Calculated properties

crystal  symmetry  system  method  remark  result
a-InGaZnO (In:Ga:Zn = 2:1:3)  -  O atom (bonded to 2 In and 2 Zn; 3.17 Å from the defect) at an O vacancy holding two H (charge 0; as two H on metals; the missing O was bonded to 3 In and 1 Zn; nearest metals In at 2.0 Å, In at 2.1 Å, Zn at 2.5 Å, In at 2.6 Å and Zn at 3.2 Å)  LAK on r2SCAN geometries  such values missed their lab check; a learned potential made the glass  quadrupole coupling C_Q of ¹⁷O -3.17 MHz
Ga_Si near the Si₃N₄/Al₀.₂₅Ga₀.₇₅N heterointerface on the polar faces  -  2.8 Å into the amorphous Si3N4 from interface 2, the N face, (000-1), of Al0.25Ga0.75N against Si3N4, at a site bonded to 4 N  DFT-r2SCAN  one site in one model; involves a charge at which the stack's own anions bond to each other; not converged with the cell's size; the same calculation in HSE06 missed its lab check  transition level above valence band of Al0.25Ga0.75N (+1/-1) 1.21 eV
the reaction cyclo[C(CH3)(NCH3)N(CH3)SiH]* → SiHN(C(CH3)(NCH3))(CH3)* on Ni(111)  -  -  harmonic transition-state theory on RPBE//rev-vdW-DF2  -  log10 of the forward rate constant in s⁻¹ (200 °C) 8.1; log10 of the forward rate constant in s⁻¹ (300 °C) 8.8; log10 of the forward rate constant in s⁻¹ (400 °C) 9.4; log10 of the backward rate constant in s⁻¹ (300 °C) 1.2
α-cristobalite SiO₂(101) slab bearing 4.9 single silanols (≡Si-OH) per square nanometer of surface  -  band of the bend of OH bonded to Ru and Si (one mode per cell) at the reacting site after the step O-Ru(C5H5)* + HCOOH → O-Ru(O2CH)* + CpH (earlier: RuCp2 binds at O-H and loses Cp as CpH), A_cell = 1.6 nm²  rev-vdW-DF2  not checked against measurements; the product may have lower forms  infrared intensity (per cell, field normal to the surface) 37 km/mol
H-terminated Si₀.₅Ge₀.₅(100)-(2×1) with one H per dimer atom  -  etch step (*Ge)2(*SiH)Ge• + NF3(g) → (*Ge)2(*SiH)GeF + NF2(g) (the dangling bond taking F from NF3), 1.22 nm² slab model  r2SCAN+rVV10  not checked against measurements; one random arrangement of the alloy  adsorption energy before reaction (negative if bound) -0.17 eV; reaction energy (from the separated reactants to the separated products) -2.29 eV; reaction energy (from the separated reactants to the adsorbed products, before desorption) -2.50 eV; desorption energy of the gaseous product 0.21 eV
diamond(111), with one H on each top C atom  -  those unreacted C-H bonds that were held in place (11 per cell) around the step C-H* + Hf(NMe2)4 → C-Hf(NMe2)3* + HNMe2, 0.9 nm² cell  finite-field PBEsol  not checked against measurements; the product may have lower forms; each bond is taken as a local mode  summed infrared intensity of their stretches (after the step, field normal to the surface) 124 km/mol
gaseous MoCpCl  -  name: chloro(cyclopentadienyl)molybdenum  binary-encounter-Bethe (BEB) theory on G0W0 levels//ωB97X-D3(BJ)  not checked against measurements  total electron-impact ionization cross section at 8 eV 0.339 Å²; total electron-impact ionization cross section at 10 eV 1.24 Å²; total electron-impact ionization cross section at 12 eV 2.69 Å²; total electron-impact ionization cross section at 15 eV 5.58 Å²; total electron-impact ionization cross section at 20 eV 10.3 Å²; total electron-impact ionization cross section at 30 eV 16.6 Å²
β-Si₃N₄(0001) functionalized with NH₂ at 6.0/nm² and NH at 6.0/nm²  -  band of the antisymmetric deformation of CH3 bonded to C (mixed with the scissor of CH2 bonded to C and N; 2 modes per cell) at the reacting site after the step N-Hf(NH2)(NEtMe)2* + NH3 → N-Hf(NH2)2(NEtMe)* + HNEtMe (earlier: Hf(NEtMe)4 binds at N-H and loses NEtMe as HNEtMe, then NH3 replaces the grafted group's NEtMe with NH2, releasing HNEtMe), A_cell = 1.5 nm²  r2SCAN+rVV10  such values missed their lab check in r2SCAN+rVV10; the product may have lower forms  harmonic wavenumber of the band's lowest mode 1470 cm-1; harmonic wavenumber of the band's highest mode 1502 cm-1
gaseous Ru(C6H6)(C4H6)  -  name: (benzene)(butadiene)ruthenium  G0W0@ωB97X-D3(BJ)//ωB97X-D3(BJ)  not checked against measurements  binding energy of occupied level 25 (counted from the highest, with levels of like energy grouped) 26.9 eV
sinoite (Si₂N₂O)  -  Sc incorporated on the Si sublattice, charge +1, spin 1, about C1 symmetry, nucleus: O with 2 Si at 1.61 to 1.64 Å, 2.64 Å from the atom with the most spin  PBEsol on HSE06 geometries  -  isotropic ¹⁷O hyperfine coupling a -4.25 MHz; axial ¹⁷O hyperfine coupling b (A∥ = a + 2b) -2.46 MHz; quadrupole coupling eQVzz/h of ¹⁷O -4.74 MHz; net spin on the atom (in its Voronoi cell) 0.030 electrons
Sr/Zr co-doped zinc-blende AlN (4.17% Sr and 4.17% Zr, as fractions of cation sites)  -  zero stress, one Al₄₄Sr₂Zr₂N₄₈ special quasirandom structure (SQS)  DFT-PBEsol  not checked against measurements  energy relative to the wurtzite phase 69.2 meV per formula unit
gas-phase ligand-exchange reaction InF₃ + SiH₂Cl₂ → InHF₂ + SiHCl₂F  -  -  ωB97X-D3(BJ)  -  activation entropy at 298 K and 1 bar (from separated reactants, singlet path) -161.7 J/(mol K); zero-point contribution to the activation enthalpy (from separated reactants, singlet path) 3.5 kJ/mol
the gas-phase dissociative electron attachment e⁻ + AsH2(NiPr2) → AsH(NiPr2) + H⁻  -  -  ωB97M-V//ωB97X-D3(BJ)  not checked against measurements  thermochemical threshold energy at 0 K 1.99 eV
Ga-Zn-O in the amorphous phase (Ga:Zn at. ratio 2:1)  -  O atom (bonded to 2 Ga and 1 Zn; 3.87 Å from the defect) at interstitial H (charge +1; as a hydroxyl; nearest metals Zn at 2.4 Å, Ga at 2.4 Å, Ga at 2.5 Å, Zn at 2.6 Å and Ga at 2.7 Å)  DFT-r2SCAN  not checked against measurements; a learned potential made the glass; without the cell's charged background, about 0.2 eV higher per unit of positive charge; with the core hole its sign may differ  initial-state O 1s binding-energy shift (relative to its element's mean in the defect-free film) -0.05 eV; initial-state O 1s binding-energy shift (relative to the same atom without the defect) 0.17 eV
In monomer at a close-packed step on Pt(100)  -  -  transition-state theory on r2SCAN+rVV10  this method missed its lab check on barriers; the program warned about an electronic state  rate per path of hopping on the terrace (25 °C) 140 s⁻¹; rate per path of hopping on the terrace (100 °C) 17000 s⁻¹; rate per path of hopping on the terrace (250 °C) 4.3e+06 s⁻¹; rate per path of hopping on the terrace (400 °C) 9.2e+07 s⁻¹
alpha-quartz GeO₂  #152  F-Al pair (F_O–Al_Ge), charge +1, spin 1/2, about C1 symmetry, nucleus: Al with 3 O at 1.68 to 1.82 Å and 1 F at 1.77 Å, part of the defect, 1.82 Å from the atom with the most spin  PBEsol on HSE06 geometries  HSE06, which gave the structure, may spread the hole too far; the isotropic part lacks core polarization  isotropic ²⁷Al hyperfine coupling a -26.7 MHz; axial ²⁷Al hyperfine coupling b (A∥ = a + 2b) 0.46 MHz
clean wurtzite ZnO(101̄0)  -  C atom (in C4H10AlO; bonded to 3 H and C; one of 2 alike) of the adsorbed product of the step AlMe2(OiPr) → AlMe(OiPr)* + Me*, surface concentration Γ = 0.75 nm⁻²  PBEsol ΔSCF on r2SCAN+rVV10 geometries  its lab check passed, but had no case like this; the product may have lower forms  core-level C 1s binding energy (from the vacuum level of the adsorbate-free surface, calibrated to one measured line) 289.75 eV
cubic ordered ZnSe₀.₂₅S₀.₇₅  #215  B incorporated on the S sublattice, ordered alloy  DD-RSH-CAM  -  transition level above valence band (0/-1) 1.79 eV; transition level below conduction band (0/-1) 1.91 eV; transition level above valence band (-1/-2) 3.05 eV; transition level below conduction band (-1/-2) 0.66 eV
cubic ordered Ga₀.₈₇₅Al₀.₁₂₅As  #216  Cd incorporated on the Al sublattice, ordered alloy  DFT-HSE06  not checked against measurements  highest stable charge 0.00 e; lowest stable charge -1 e
Re + Ir system (two neutral atoms in free space)  -  spin treatment: unrestricted, state: lowest found  scalar-relativistic r2SCAN  -  expectation value of S² (1 Å apart) 6.11; expectation value of S² (1.1 Å apart) 6.01; expectation value of S² (1.2 Å apart) 6.01; expectation value of S² (1.3 Å apart) 2.01; expectation value of S² (1.4 Å apart) 2.01; expectation value of S² (1.5 Å apart) 2.01
Cl diffusion along the Σ5(210)[001] STGB in fcc Au  -  -  RPBE  the same calculation in r2SCAN missed its lab check; may depend on the cell's width  activation energy including any defect formation (along [1-20]) 0.61 eV; activation energy in the easiest direction minus the bulk's -0.22 eV; activation energy in the easiest direction minus the bulk's, plus the segregation energy -0.75 eV
ferroelectric Pca2_1 HfO₂(001) film sandwiched between B-terminated TiB₂(0001) electrodes under short-circuit conditions  -  monodomain ferroelectric 8 cation layers thick, AlB₂-phase TiB₂ strained to be commensurate with it, sharp interfaces, zero of polarization at cubic fluorite  r2SCAN+rVV10  not checked against measurements  out-of-plane electric field in the film (negative if it opposes the polarization) 4.9 MV/cm
the reaction O2* → 2 O* on Ru(10-15) precovered with 1.2 dmpd per nm²  -  1.69 nm² cell, dmpd: 2,4-dimethylpentadienyl  RPBE//rev-vdW-DF2  the clean surface's value is doubtful; the clean surface's cell may differ in width  energy of the transition state less that on the clean surface, both relative to the gas -0.07 eV
glassy phosphosilicate network of composition Si₃₂P₄O₇₄ with 0.125 P atoms per Si  -  reaction P=O + H2 → P(H)-OH of one molecule with one P=O bond, for a single 1.45 Å double bond picked because its product lies low, with 4 O on the attacked P and 1 P on the O of the double bond  rev-vdW-DF2 on r2SCAN+rVV10 geometries  not checked against measurements; the glass is a bond-switching model  energy of the molecule beside the bond before it reacts (relative to the free gas and the empty glass) -0.09 eV
clean W(110)  -  surface W atom (bonded to 10 W, and to Cl of the adsorbate; level with the adsorbate-free surface's top heavy atom; one of 3 alike) beside the adsorbed product of the step AlCl3 → AlCl2* + Cl*, surface concentration Γ = 0.88 nm⁻²  r2SCAN ΔSCF on r2SCAN+rVV10 geometries  its lab check passed, but had no case like this; the product may have lower forms  core-level W 4f7/2 binding energy (from the Fermi level, calibrated to one measured line) 31.23 eV; core-level W 4f7/2 binding-energy shift (relative to the substrate's own line) -0.16 eV; initial-state part of the W 4f7/2 shift (relative to the substrate's own line) 0.03 eV; final-state (screening) part of the W 4f7/2 shift (relative to the substrate's own line) -0.19 eV
gas-phase abstraction reaction of ReCl₅ with SiCl₃ to give ReCl₄ and SiCl₄  -  -  CCSD(T)//ωB97X-D3(BJ)  the same calculation in ωB97M-V missed its lab check on transition metals' reaction enthalpies; strong spin-orbit coupling is left out  reaction enthalpy at 298 K -196.2 kJ/mol
B/P co-doped amorphous silica (3 B and 2 P per 14 Si, Si₂₈B₆P₄O₇₅ supercell)  -  reaction B-O + CH3OH → B-OCH3 + H-O of one molecule with one B-O bond, local environment of one typical 1.36 Å bond: 3 O around the attacked B, 1 B and 1 Si around the departing O, with a 124° bond angle at the latter  r2SCAN on r2SCAN+rVV10 geometries  barely checked against measurements; the glass is a bond-switching model; probably about 0.2 eV too low, to judge by coupled cluster on molecules  transition-state energy (relative to the free gas and the empty glass) 1.64 eV; activation barrier (from the molecule's lowest state beside the bond) 1.96 eV
tetragonal Pt₂Si  #139  unsupported 3.08-nm-thick nanosheet with (001) faces, made, 21-layer slab, Si-terminated on both sides  RPBE on rescaled r2SCAN geometries  this method missed its lab check on elements' work functions  work function 4.76 eV
Cu2O  Pn-3m  Cl on O's site next to a vacancy of O, in its lowest form at each charge  DFT-HSE06  not checked against measurements  relaxation volume (charge 0) -7.3 Å³
wurtzite GaN  P63mc  Ag on Ga's site, charge -1, spin 1/2, about C3v symmetry, nucleus: Ag with 4 N at 2.14 to 2.20 Å, part of the defect, 2.14 Å from the atom with the most spin  DFT-HSE06  transition-metal guests' couplings missed their lab check; the orbital term is left out, and may be large  isotropic ¹⁰⁷Ag hyperfine coupling a 86.5 MHz; axial ¹⁰⁷Ag hyperfine coupling b (A∥ = a + 2b) -29.2 MHz
rutile TiO2  P42/mnm  Ga on Ti's site next to a vacancy of O, charge 0, spin 1/2, about C1 symmetry  r2SCAN on HSE06 geometries  the defect's images may have set the spin's place  net spin on all the Ga atoms 0.00 electrons; net spin on all the O atoms 0.01 electrons; net spin on all the Ti atoms 0.98 electrons
cubic OsAl  #221  Pᵢ migration, PH₃ and H₂ partial pressures of 1 bar each, dilute-solution approximation, compound formation neglected  r2SCAN+rVV10 + harmonic transition-state theory on rescaled r2SCAN geometries and vibrations  not checked against measurements  log10 of the permeability in atoms/(m s) (100 °C) -31.5; log10 of the permeability in atoms/(m s) (400 °C) -7.1; log10 of the permeability in atoms/(m s) (800 °C) 4.3